First-principles data

α-Ga(100) on orthorhombic GeSe(100) by r2SCAN+rVV10 => d_min (film–substrate) 2.77 Å, interface dipole 0.106 eV